First-principles data

Crystal & Symmetry & System & Method & Volume [Å³ per atom] \\
\hline
Pt2Ni3Pb4 & P3m1 & at 6 GPa & DFT-PBEsol & 17.8 \\